First-principles data

NbLi3S3Se [R3m] by PBEsol (remark: doubtful) => reciprocal of the direction-averaged inverse hole effective mass 2.024 m_0
SrHfN2O8 [P-3] by HSE06 (remark: doubtful) => reciprocal of the direction-averaged inverse hole effective mass 1.726 m_0
alpha-tungsten hexachloride by rev-vdW-DF2 (remark: doubtful) => reciprocal of the direction-averaged inverse hole effective mass 1.290 m_0
Pt2TiS6 [R-3], at 3 GPa by rev-vdW-DF2 (remark: doubtful: the gap is so narrow that the bands may be inverted) => reciprocal of the direction-averaged inverse hole effective mass 0.447 m_0
Al7NP3As3 [R3m], on the lattice of Ga7NP3As3 by PBEsol (remark: doubtful: the gap is so narrow that the bands may be inverted) => reciprocal of the direction-averaged inverse hole effective mass 0.310 m_0
Sn2ZnS2Se [Cmc21] by r2SCAN => reciprocal of the direction-averaged inverse hole effective mass 0.627 m_0
ZnBa3As2O [P4/mmm], at 0.5 GPa by GLLB-SC => reciprocal of the direction-averaged inverse hole effective mass 0.376 m_0
C4H16Cl6N2Pt [Immm], -1.6% uniaxial strain along [100] by r2SCAN+rVV10 (remark: doubtful) => reciprocal of the direction-averaged inverse hole effective mass 4.659 m_0
SrCs2Te2O8 [R-3m] by r2SCAN (remark: doubtful) => reciprocal of the direction-averaged inverse hole effective mass 8.586 m_0
Na3AsS4 (sodium thioarsenate) [I-42m] by r2SCAN => reciprocal of the direction-averaged inverse hole effective mass 1.887 m_0
BiSrF5 [Immm] by GLLB-SC => reciprocal of the direction-averaged inverse hole effective mass 0.838 m_0
ZnCd2SSe2 [Cmc21], +2.4% uniaxial strain along [100], other dimensions held by vdW-DF-cx => reciprocal of the direction-averaged inverse hole effective mass 0.272 m_0
AgCuAl2S4 [I-42m], +1.5% biaxial strain in the (001) plane by MS1 => reciprocal of the direction-averaged inverse hole effective mass 0.791 m_0
InLaSe3 [R3m] by SG4 => reciprocal of the direction-averaged inverse hole effective mass 0.746 m_0
BeCaP2Te3Se3 [P1] by rev-vdW-DF2 (remark: doubtful) => reciprocal of the direction-averaged inverse hole effective mass 0.538 m_0
SnSeO [P31], +1% biaxial strain in the (0001) plane, other dimensions held by PBEsol => reciprocal of the direction-averaged inverse hole effective mass 1.367 m_0, strain energy 0.381 meV atom⁻¹, ⟨σ∥⟩ (tension positive) 0.401 GPa
BiSr2I [R-3m] by LDA => reciprocal of the direction-averaged inverse hole effective mass 0.322 m_0, G_Hill 16.20 GPa, Hill Young's modulus EH 40.79 GPa, elastic tensor component C11 53.50 GPa, elastic tensor component C12 16.92 GPa
CaGeSe2O8 [R-3m], on the lattice of CaGeS2O8 by EV93 => reciprocal of the direction-averaged inverse hole effective mass 1.764 m_0
C4H8N10O8 [P-1], -1.5% biaxial strain in the (001) plane by HSE06+D3(BJ) (remark: doubtful) => reciprocal of the direction-averaged inverse hole effective mass 7.447 m_0
Al2Ga5N7 [Imm2], Imm2 order with 29% unlike pairs by PBEsol => reciprocal of the direction-averaged inverse hole effective mass 0.669 m_0
NbKN2 [Fd-3m] by PBEsol (remark: doubtful) => reciprocal of the direction-averaged inverse hole effective mass 0.489 m_0
Na2SeCl2Br4 [I4/m] by WC (remark: doubtful) => reciprocal of the direction-averaged inverse hole effective mass 2.225 m_0
C6H6O7 [P212121], at 1.5 GPa by rVV10 (remark: doubtful) => reciprocal of the direction-averaged inverse hole effective mass 8.576 m_0
HAlSeO5 [C2/c] by r2SCAN (remark: doubtful) => reciprocal of the direction-averaged inverse hole effective mass 2.890 m_0
YNbO4 [P-4m2] by MGGAC => reciprocal of the direction-averaged inverse hole effective mass 1.412 m_0
CdGeO3 (cadmium metagermanate) [R-3c] by PBEsol => reciprocal of the direction-averaged inverse hole effective mass 1.920 m_0
Ca5P8 [C2/m], +1% biaxial strain in the (001) plane by r2SCAN => reciprocal of the direction-averaged inverse hole effective mass 0.694 m_0, strain energy 1.646 meV atom⁻¹, ⟨σ∥⟩ (tension positive) 1.221 GPa
ordered Mg0.5Zn0.5GaAlO4 [Imm2] by r2SCAN+D4 (remark: doubtful) => reciprocal of the direction-averaged inverse hole effective mass 2.232 m_0
FeCuBr2I2 [P1], +2% biaxial strain in the (001) plane by PBEsol => reciprocal of the direction-averaged inverse hole effective mass 1.325 m_0, maximum spin magnetic moment on a single atom 3.473 μB, strain energy 0.646 meV atom⁻¹, ⟨σ∥⟩ (tension positive) 0.153 GPa
CaTl2Se2O8 [R-3m] by r2SCAN (remark: doubtful: two programs disagree under PBEsol) => reciprocal of the direction-averaged inverse hole effective mass 1.879 m_0
C24H28N2O4 [C2/c], at 1 GPa by vdW-DF-cx => reciprocal of the direction-averaged inverse hole effective mass 3.398 m_0
C8H18N2O4 [C2/m], at 2 GPa by vdW-DF (remark: doubtful) => reciprocal of the direction-averaged inverse hole effective mass 4.015 m_0